According to LAK, H_i in a supercell of a-HfO₂ between TaN(001) electrode slabs with an added 4.8 O per nm² (at a depth of 3.2 Å into the electrode from interface 1, 8.0×10¹³ cm⁻²) (remark: one site in one model) has a Bader charge of the H atom of -0.56 e.
According to DFT (r2SCAN), a H substitutional on O (H(O)) in hafnon (hafnium(IV) silicate) has a Bader charge of the H atom (defect charge +1) of -0.73 e and a Bader charge of the H atom (defect charge -1) of -0.54 e.
At the DFT (r2SCAN) level, a H substitutional on O (H(O)) in trigonal yttrium oxide fluoride (remark: may be far off, from a poor partition) shows a Bader charge of the H atom (defect charge +1) of -0.70 e and a Bader charge of the H atom (defect charge -1) of -0.69 e.
According to DFT (r2SCAN), H on O's site in α-Ga2O3 (space group R-3c) has a Bader charge of the H atom (defect charge +1) of -0.53 e.
According to LAK, interstitial H in a stack of monoclinic HfO2(010) between W(110) electrodes with 5.6 more O per nm² (at a depth of 3.3 Å into the electrode from interface 1, 9.4×10¹³ cm⁻²) (remark: one site in one model) has a Bader charge of the H atom of -0.66 e.
At the hybrid DFT (HSE06) level, hydrogen interstitial in an platinum(111)/amorphous HfO₂/platinum(111) stack (at a depth of 3.0 Å into the electrode from interface 1, 9.9×10¹³ cm⁻²) (remark: one site in one model; run without spin) shows a Bader charge of the H atom of -0.01 e.
At the DFT (r2SCAN) level, the H interstitial (Hᵢ) in B3 aluminium arsenide shows a Bader charge of the H atom (defect charge +1) of -0.46 e and a Bader charge of the H atom (defect charge -1) of -0.81 e.
At the DFT (r2SCAN) level, interstitial H in zinc-blende AlP (space group F-43m) shows a Bader charge of the H atom (defect charge +1) of -0.66 e and a Bader charge of the H atom (defect charge -1) of -0.76 e.
According to DFT (r2SCAN), a H substitutional on O (H(O)) in rutile tin(IV) oxide has a Bader charge of the H atom (defect charge +1) of -0.51 e.
According to DFT (r2SCAN), interstitial H in HfZrO4 (space group Cmmm) has a Bader charge of the H atom (defect charge +1) of 0.59 e and a Bader charge of the H atom (defect charge -1) of -0.52 e.
At the DFT (r2SCAN) level, interstitial H in alpha-quartz SiO2 (space group P3221) shows a Bader charge of the H atom (defect charge +1) of 0.68 e and a Bader charge of the H atom (defect charge -1) of -0.73 e.